{"compound": "La2YMg3Ir2Pt", "space_group": "Amm2", "method": "DFT (r2SCAN)", "mean atomic volume [Å³/atom]": 22.0}
{"compound": "AgGe3Y2", "space_group": "Fmmm, orthorhombic", "method": "DFT (r2SCAN)", "intraband plasma frequency [eV]": 2.77, "root mean square (RMS) electron velocity on the Fermi surface [×10⁵ m/s]": 4.93, "ρ0 × λ [×10⁻¹⁶ Ω m²]": 34.0, "lowest plasma frequency ωp [eV]": 2.57, "largest principal plasma frequency [eV]": 3.09, "ρ0λ along the best axis [×10⁻¹⁶ Ω m²]": 29.2}
{"compound": "C14H11KO4", "space_group": "C2/c, monoclinic", "method": "r²SCAN+rVV10", "electron occupation of the 2p subshell per oxygen atom": 4.7, "occupied O 2p band center relative to the valence band maximum [eV]": -3.03}
{"compound": "nickel (Ni)", "space_group": "P6_3/mmc, hexagonal", "method": "DFT (r2SCAN)", "absorptive part of the interband relative permittivity at 0.5 eV": 70, "absorptive part of the interband relative permittivity at 0.75 eV": 49, "absorptive part of the interband relative permittivity at 1 eV": 42, "absorptive part of the interband relative permittivity at 1.25 eV": 39, "absorptive part of the interband relative permittivity at 1.5 eV": 29, "absorptive part of the interband relative permittivity at 2 eV": 24}